## amorphous-phase InGaZnO4, O atom (neighbours Zn at 1.88 Å (which has 3 O), Zn at 1.98 Å (4 O), Zn at 2.05 Å (4 O), Zn at 2.12 Å (4 O); 2.34 Å from the defect) at an O vacancy (charge +2; the missing O was bonded to 2 In and 2 Zn; nearest metals Zn at 2.2 Å, In at 2.3 Å, In at 2.4 Å, Zn at 2.5 Å and Zn at 3.4 Å)
HSE06 ΔSCF on r2SCAN geometries results
remark: not checked against measurements; a learned potential made the glass; without the cell's charged background, about 0.2 eV higher per unit of positive charge
core-level O 1s binding-energy shift (relative to its element's mean in the defect-free film): 0.32 eV